{"compound": "M'-YTaO4", "space_group": "P2/c", "system": "Ca substituting for Y, 1 in 4", "method": "PBEsol", "ΔE_sub [eV]": 4.14}
{"compound": "chalcopyrite ZnGeP2", "space_group": "I-42d", "system": "Mo substituting for Zn, 1 in 8", "method": "PBEsol", "ΔE_sub [eV]": 1.68}
{"compound": "Sr₃NBi", "space_group": "P6₃/mmc", "system": "nitrogen-site phosphorus (P(N)), substituted fraction x = 1/6", "method": "SevenNet-0 (machine-learned potential)", "ΔE_sub [eV]": 0.16}
{"compound": "Ni5Al3", "space_group": "Cmmm", "system": "Mn substituting for Ni (next to 4 Al and 8 Ni), 1 in 20", "method": "r²SCAN+rVV10", "ΔE_sub [eV]": 0.21}
{"compound": "zinc-blende ZnTe", "system": "zinc-site tungsten (W(Zn)), substituted fraction x = 1/16", "method": "vdW-DF3-opt2", "remark": "doubtful: it includes the strain energy of another functional's geometry", "ΔE_sub [eV]": 4.70}
{"compound": "ZnCd₄Se₂Te₃", "space_group": "C2", "system": "tellurium-site iodine (I(Te)) (site 3 of 3), substituted fraction x = 1/9", "method": "r²SCAN+D3(BJ)", "remark": "doubtful: it includes the strain energy of another functional's geometry", "ΔE_sub [eV]": 0.92}
{"compound": "CoPdNi2", "space_group": "P-6m2", "system": "Zn substituting for Pd, 1 in 9", "method": "N12", "remark": "doubtful: it includes the strain energy of another functional's geometry", "ΔE_sub [eV]": -1.13}
{"compound": "tetragonal MoSrO₄", "system": "strontium-site scandium (Sc(Sr)), substituted fraction x = 1/4", "method": "HSE06", "remark": "doubtful: it includes the strain energy of another functional's geometry", "ΔE_sub [eV]": 1.50}
{"compound": "Ta8Ag", "space_group": "I4/mmm", "system": "Cd substituting for Ag, 1 in 5", "method": "r2SCAN", "ΔE_sub [eV]": -0.02}
{"compound": "Sn₂Ca₆NS", "space_group": "Fm3̄m", "system": "tin-site indium (In(Sn)), substituted fraction x = 1/8", "method": "MS-B86bl", "remark": "doubtful: it includes the strain energy of another functional's geometry", "ΔE_sub [eV]": 0.91}
{"compound": "SnSi₅C₆", "space_group": "C222", "system": "carbon-site phosphorus (P(C)) (next to 4 Si), substituted fraction x = 1/12", "method": "MS1", "remark": "doubtful: it includes the strain energy of another functional's geometry", "ΔE_sub [eV]": 1.80}
{"compound": "ZnAg₂F₅", "space_group": "Cc", "system": "zinc-site cadmium (Cd(Zn)), substituted fraction x = 1/4", "method": "GAM", "remark": "doubtful: it includes the strain energy of another functional's geometry", "ΔE_sub [eV]": 0.01}
{"compound": "hexagonal GaTe", "system": "gallium-site niobium (Nb(Ga)), substituted fraction x = 1/16", "method": "HSE06+D3(BJ)", "remark": "doubtful: a missing or small moment may come from starting with too little spin, or none", "ΔE_sub [eV]": 3.21}
{"compound": "Sb₂Se₂Te", "space_group": "R3m", "system": "tellurium-site bromine (Br(Te)), substituted fraction x = 1/7", "method": "r²SCAN+D3(BJ)", "ΔE_sub [eV]": -0.13}
{"compound": "Sn₄TaTi", "space_group": "I4/mcm", "system": "tantalum-site vanadium, substituted fraction x = 1/4", "method": "WC", "remark": "doubtful: it includes the strain energy of another functional's geometry", "ΔE_sub [eV]": -0.09}
{"compound": "L12 SnPd₃", "space_group": "Pm3̄m", "system": "tin-site gallium (Ga(Sn)), substituted fraction x = 1/8", "method": "HSE06", "ΔE_sub [eV]": 0.24}
{"compound": "fluorite-type NiSi₂", "system": "nickel-site tantalum (Ta(Ni)), substituted fraction x = 1/8", "method": "PET-OMat-S (machine-learned potential)", "ΔE_sub [eV]": 2.51}
{"compound": "hcp Fe", "space_group": "P63/mmc", "system": "Nb substituting for Fe, 1 in 36", "method": "SevenNet-l3i5 (machine-learned potential)", "remark": "doubtful: it relaxed to a cell whose proportions differ from the given one's by over 8%", "ΔE_sub [eV]": -0.15}
{"compound": "CuGa3As2Te2", "space_group": "P-4m2", "system": "Bi substituting for As, 1 in 8", "method": "optPBE-vdW", "ΔE_sub [eV]": 0.89}
{"compound": "MgHg3Zn2S6", "space_group": "Cm", "system": "Se substituting for S (next to 2 Hg and 2 Zn), 1 in 18", "method": "PBEsol", "ΔE_sub [eV]": 0.17}
{"compound": "Cr2GaC MAX phase", "space_group": "P63/mmc", "system": "Li substituting for Ga, 1 in 8", "method": "PBEsol", "ΔE_sub [eV]": 0.53}
{"compound": "ZnCu₂AgSc₄", "space_group": "R3̄m", "system": "copper-site platinum (Pt(Cu)), substituted fraction x = 1/8", "method": "r²SCAN+SOC", "ΔE_sub [eV]": -2.33}
{"compound": "CuAl2-type FeGe₂", "system": "iron-site antimony (Sb(Fe)), substituted fraction x = 1/8", "method": "PBEsol", "ΔE_sub [eV]": 3.33}
{"compound": "Sn2Ge3Si7", "space_group": "Pm", "system": "Ga substituting for Ge (site 2 of 3), 1 in 6", "method": "r2SCAN", "remark": "doubtful", "ΔE_sub [eV]": 0.20}
{"compound": "GaPt₈", "space_group": "I4/mmm", "system": "platinum-site iridium (Ir(Pt)) (next to 2 Ga and 10 Pt), substituted fraction x = 1/24", "method": "PBEsol", "remark": "doubtful", "ΔE_sub [eV]": 0.50}
{"compound": "ZrSc₃Ge₂C₂", "space_group": "P3m1", "system": "scandium-site magnesium (Mg(Sc)) (site 1 of 3), substituted fraction x = 1/12", "method": "HSE06", "remark": "doubtful", "ΔE_sub [eV]": 2.29}
{"compound": "Al₂Ni₂PtCo", "space_group": "P4mm", "system": "cobalt-site ruthenium (Ru(Co)), substituted fraction x = 1/4", "method": "r2SCAN", "ΔE_sub [eV]": 0.16}
{"compound": "τ4-Al₃FeSi₂", "space_group": "Pbcn", "system": "iron-site molybdenum (Mo(Fe)), substituted fraction x = 1/4", "method": "PBEsol", "ΔE_sub [eV]": 1.45}
{"compound": "Al₇AuLa₂", "space_group": "P4mm", "system": "aluminum-site silicon (Si(Al)) (site 2 of 5), substituted fraction x = 1/28", "method": "r²SCAN+SOC", "remark": "doubtful: it includes the strain energy of another functional's geometry", "ΔE_sub [eV]": 0.13}
{"compound": "ilmenite-type LiNbO3", "space_group": "R-3", "system": "Re substituting for Nb, 1 in 8", "method": "r²SCAN+rVV10", "remark": "doubtful: the run may have ended in a false, metastable or unconverged electronic or spin state", "ΔE_sub [eV]": 5.51}
{"compound": "Bi₂Pd₉Pt", "space_group": "P4/mmm", "system": "palladium-site nickel (Ni(Pd)) (site 2 of 4), substituted fraction x = 1/18", "method": "HSE06", "ΔE_sub [eV]": 0.94}
{"compound": "Hg₂CdTe₃", "space_group": "P3m1", "system": "mercury-site gold (Au(Hg)) (site 3 of 4), substituted fraction x = 1/12", "method": "LDA", "remark": "doubtful: it includes the strain energy of another functional's geometry", "ΔE_sub [eV]": 0.53}